Simulation summary

Compound & Symmetry & Theory & Density of states within about 0.2 eV of the Fermi energy [states/eV per atom] \\
\hline
tetragonal Al$_{2}$Co$_{3}$Zr & P4/mmm & PBEsol+SOC & 0.586 \\